compound  symmetry  system  theory  density of states within about 0.4 eV of the Fermi energy [states/eV per atom]
Si7C3Ge4  R3m  P substituting for Ge (next to 4 Si), 25% P  DFT (PBEsol)  0.193